According to the static χ⁽²⁾, static, by perturbation theory, cubic rubidium chloride (Pm-3m, no. 221) has a static second-harmonic d coefficient for like polarizations in the most favorable direction of 0.00 pm/V and a static Kurtz–Perry coefficient d$_{KP}$ of 0.00 pm/V.